Computed values

r2SCAN0+SOC run on Pb2MgS3 (P-3m1) finished: calculated band gap = 1.35 eV
r2SCAN0 run on SrCaAgAs (F-43m) (remark: doubtful: the step to a band edge, which was taken from another method's bands, may not hold here) finished: calculated smallest direct gap = 0.917 eV